Task: estimate the transition-state theory on HSE06-D3(BJ)//r²SCAN+rVV10 result for the reaction O-H* + Ir(MeCp)(chd) → O-Ir(MeCp)(chd·H)* (Ir(MeCp)(chd) = (1,3-cyclohexadiene)(methylcyclopentadienyl)iridium) at a full inhibitor layer of (dimethylamino)trimethylsilane (bound by SiMe3(NMe2) + H* → SiC3H9* + C2H7N; 0.7 per nm²) on SiOCH model surface of methylated a-SiO2 (2.8 Si-CH3/nm², 1.4 OH/nm²) (lateral cell area 1.45 nm², under 10 Pa of gas) (remark: not checked against measurements; one patch of a glass that a learned potential made; the slab may have a lower form; with estimated vibrations).
Answer: log10[k(250 °C)/s⁻¹] for the adsorbed precursor state reacting -8.6

Task: estimate the transition-state theory on optB88-vdW//r²SCAN+rVV10 result for the reaction MoCl5 → MoCl4* + Cl* on a-Al2O3 (F coverage: 7.2 nm⁻²) (lateral cell area 1.11 nm², under 10 Pa of gas) (remark: r2SCAN+rVV10 missed its lab check on sticking probabilities; includes a rearrangement of the surface; one patch of a glass that a learned potential made; the adsorbed molecule has a nearly broken bond; the saddle may be that of another motion; the slab has a lower form; with estimated vibrations).
Answer: log10[k(250 °C)/s⁻¹] for the adsorbed precursor state reacting -1.5